| formula | space group | method | result |
|---|---|---|---|
| intermetallic HfPt12Sn3 | P4/mmm, no. 123 | DFT (r2SCAN) | states at the Fermi level per eV per atom of its element (Hf 5d) 0.021; states at the Fermi level per eV per atom of its element (Pt 5d) 0.33; states at the Fermi level per eV per atom of its element (Sn 5s) 0.001; states at the Fermi level per eV per atom of its element (Sn 5p) 0.067 |
| intermetallic Co2PdPt9 | P4/mmm, no. 123 | DFT (r2SCAN) | states at the Fermi level per eV per atom of its element (Co 3d) 0.53; states at the Fermi level per eV per atom of its element (Pd 4d) 0.68; states at the Fermi level per eV per atom of its element (Pt 5d) 0.86 |
| molybdenum manganese phosphide (MoMnP) | Pnma, no. 62 | DFT (r2SCAN) | states at the Fermi level per eV per atom of its element (Mo 4d) 0.61; states at the Fermi level per eV per atom of its element (Mn 3d) 0.58; states at the Fermi level per eV per atom of its element (P 3p) 0.068 |
| SrRhBi2 | Cmcm | r2SCAN+rVV10 | states at the Fermi level per eV per atom of its element (Sr 4d) 0.21; states at the Fermi level per eV per atom of its element (Rh 4d) 0.55; states at the Fermi level per eV per atom of its element (Bi 6s) 0.040; states at the Fermi level per eV per atom of its element (Bi 6p) 0.32 |